Calculated properties

Cu (space group Fm-3m, #225), (100) cleavage through a layer of substitutional Mn on Cu sites, Mn coverage 3.92 atoms nm⁻² or 1 per 4 primitive 1×1 cells, no net cell charge, cleavage through a 1.79 Å interlayer gap
functional: r2SCAN
largest atomic magnetic moment (at a rigid opening of 0.25 Å): 3.90 μB
largest atomic magnetic moment (at a rigid opening of 0.45 Å): 3.95 μB
largest atomic magnetic moment (at a rigid opening of 0.58 Å): 3.98 μB
largest atomic magnetic moment (at a rigid opening of 0.65 Å): 3.99 μB
largest atomic magnetic moment (at a rigid opening of 0.9 Å): 4.02 μB
largest atomic magnetic moment (at a rigid opening of 1.4 Å): 4.05 μB

pristine (101) facet of anatase TiO2, C atom (bonded to 3 H and Si; one of 2 alike) of intact adsorbed SiMe2(NMe2)2, coverage = 0.86/nm2
functional: HSE06 ΔSCF on r2SCAN+rVV10 geometries
remark: its lab check passed, but had no case like this
core-level C 1s binding energy (from the vacuum level of the adsorbate-free surface, calibrated to one measured line): 289.87 eV